{"formula": "free pair of neutral cobalt and gold atoms", "case": "collision: head-on, energy: CM frame, electronic state: lowest found", "xc": "scalar-relativistic PBE0", "remark": "not checked against measurements", "closest-approach distance at 1 eV [Å]": 1.873, "closest-approach distance at 3 eV [Å]": 1.777, "closest-approach distance at 10 eV [Å]": 1.593, "closest-approach distance at 30 eV [Å]": 1.370, "closest-approach distance at 100 eV [Å]": 1.103, "closest-approach distance at 300 eV [Å]": 0.872}
{"formula": "free pair of neutral gallium and rhodium atoms", "case": "collision: head-on, energy: CM frame, electronic state: lowest found", "xc": "scalar-relativistic LDA", "remark": "not checked against measurements", "closest-approach distance at 1000 eV [Å]": 0.616, "closest-approach distance at 3000 eV [Å]": 0.446}
{"formula": "an isolated pair of neutral Ti and Ga atoms", "case": "lowest electronic state found, head-on collision, by centre-of-mass energy", "xc": "scalar-relativistic r²SCAN", "remark": "not checked against measurements", "closest-approach distance at 300 eV [Å]": 0.742, "closest-approach distance at 1000 eV [Å]": 0.525, "closest-approach distance at 3000 eV [Å]": 0.3641}
{"formula": "free pair of neutral sodium and cadmium atoms", "case": "collision: head-on, energy: CM frame, electronic state: lowest found", "xc": "scalar-relativistic PBE0", "remark": "not checked against measurements", "closest-approach distance at 1 eV [Å]": 2.267, "closest-approach distance at 3 eV [Å]": 1.937, "closest-approach distance at 10 eV [Å]": 1.564, "closest-approach distance at 30 eV [Å]": 1.270, "closest-approach distance at 100 eV [Å]": 0.990, "closest-approach distance at 300 eV [Å]": 0.735}
{"formula": "an isolated pair of neutral Ge and In atoms", "case": "lowest electronic state found, head-on collision, by centre-of-mass energy", "xc": "scalar-relativistic r²SCAN", "remark": "not checked against measurements; the basis may hold a barely bound electron too tightly", "closest-approach distance at 3000 eV [Å]": 0.4607}
{"formula": "an isolated pair of neutral As and Zr atoms", "case": "lowest electronic state found, head-on collision, by centre-of-mass energy", "xc": "scalar-relativistic Hartree-Fock", "remark": "not checked against measurements", "closest-approach distance at 1000 eV [Å]": 0.620, "closest-approach distance at 3000 eV [Å]": 0.4402}
{"formula": "free pair of neutral scandium and titanium atoms", "case": "collision: head-on, energy: CM frame, electronic state: lowest found", "xc": "scalar-relativistic PBE0", "remark": "not checked against measurements", "closest-approach distance at 1 eV [Å]": 1.701, "closest-approach distance at 3 eV [Å]": 1.587, "closest-approach distance at 10 eV [Å]": 1.402, "closest-approach distance at 30 eV [Å]": 1.189, "closest-approach distance at 100 eV [Å]": 0.925, "closest-approach distance at 300 eV [Å]": 0.703}
{"formula": "free pair of neutral chlorine and lutetium atoms", "case": "collision: head-on, energy: CM frame, electronic state: lowest found", "xc": "scalar-relativistic LDA", "remark": "not checked against measurements", "closest-approach distance at 1000 eV [Å]": 0.580, "closest-approach distance at 3000 eV [Å]": 0.4117}
{"formula": "free pair of neutral beryllium and barium atoms", "case": "collision: head-on, energy: CM frame, electronic state: lowest found", "xc": "scalar-relativistic LDA", "remark": "not checked against measurements", "closest-approach distance at 1000 eV [Å]": 0.3835, "closest-approach distance at 3000 eV [Å]": 0.2383}
{"formula": "free pair of neutral lanthanum and lutetium atoms", "case": "collision: head-on, energy: CM frame, electronic state: lowest found", "xc": "scalar-relativistic CCSD(T)", "remark": "not checked against measurements", "closest-approach distance at 1 eV [Å]": 2.166, "closest-approach distance at 3 eV [Å]": 2.039, "closest-approach distance at 10 eV [Å]": 1.820, "closest-approach distance at 30 eV [Å]": 1.554, "closest-approach distance at 100 eV [Å]": 1.257, "closest-approach distance at 300 eV [Å]": 0.998}
{"formula": "an isolated pair of neutral Pt and Bi atoms", "case": "lowest electronic state found, head-on collision, by centre-of-mass energy", "xc": "scalar-relativistic PBE0", "remark": "not checked against measurements", "closest-approach distance at 300 eV [Å]": 1.063, "closest-approach distance at 1000 eV [Å]": 0.807, "closest-approach distance at 3000 eV [Å]": 0.604}
{"formula": "free pair of neutral lithium and neon atoms", "case": "collision: head-on, energy: CM frame, electronic state: lowest found", "xc": "scalar-relativistic PBE0", "remark": "not checked against measurements", "closest-approach distance at 1000 eV [Å]": 0.173, "closest-approach distance at 3000 eV [Å]": 0.0871}
{"formula": "free pair of neutral sulfur and zinc atoms", "case": "collision: head-on, energy: CM frame, electronic state: lowest found", "xc": "scalar-relativistic Hartree-Fock", "remark": "not checked against measurements", "closest-approach distance at 1 eV [Å]": 1.817, "closest-approach distance at 3 eV [Å]": 1.664, "closest-approach distance at 10 eV [Å]": 1.435, "closest-approach distance at 30 eV [Å]": 1.188, "closest-approach distance at 100 eV [Å]": 0.906, "closest-approach distance at 300 eV [Å]": 0.694}
{"formula": "an isolated pair of neutral Sb and Os atoms", "case": "lowest electronic state found, head-on collision, by centre-of-mass energy", "xc": "scalar-relativistic PBE0", "remark": "not checked against measurements", "closest-approach distance at 1000 eV [Å]": 0.752, "closest-approach distance at 3000 eV [Å]": 0.554}
{"formula": "free pair of neutral nitrogen and selenium atoms", "case": "collision: head-on, energy: CM frame, electronic state: lowest found", "xc": "scalar-relativistic MP2", "remark": "not checked against measurements; less sure, as one determinant describes the pair poorly", "closest-approach distance at 300 eV [Å]": 0.592}
{"formula": "free pair of neutral argon and gold atoms", "case": "collision: head-on, energy: CM frame, electronic state: lowest found", "xc": "scalar-relativistic MP2", "remark": "not checked against measurements", "closest-approach distance at 1000 eV [Å]": 0.619}